At the DFT (PBEsol) level, the band of the rock of CH3 bonded to C (mixed with the C-C stretch of CH3 bonded to C; the higher in wavenumber of 2 such; one mode per cell) at the reacting site after the step Si-H* + Hf(NEtMe)4 → Si-NEtMe* + HfH(NEtMe)3 on H-passivated Si(100)-2×1 surface made up of H–Si–Si–H dimers (cell area 1.2 nm²) (remark: the product may have lower forms) shows a vibrational frequency in the harmonic approximation of 1052 cm-1.
According to rev-vdW-DF2, the band of the C-H stretch of CH3 bonded to N (mixed with the antisymmetric C-H stretch of CH3 bonded to C; the higher in wavenumber of 2 such; 2 modes per cell) at the reacting site after the step N-H* + Hf(NEtMe)4 → N-Hf(NEtMe)3* + HNEtMe on α-cristobalite SiO<sub>2</sub>(101) with a surface NH<sub>2</sub> density of 4.9 nm⁻² (cell area 1.6 nm²) (remark: such values missed their lab check in r2SCAN+rVV10; one of several forms of this termination; the product may have lower forms) has an ω<sub>harm</sub> (intensity-weighted mean) of 3009 cm-1.